Formula; Space group; System; Method; Result
RaSr2PdO5; Immm; -; r2SCAN meta-GGA; maximum first-shell Ra–neighbour separation r_max 3.015 Å
RaN2; C2/c; ε_biax = -1.5% in the (010) plane; r2SCAN meta-GGA; "maximum first-shell Ra–neighbour separation r_max 3.141 Å; strain component in the direction normal to (010) 1.556 %"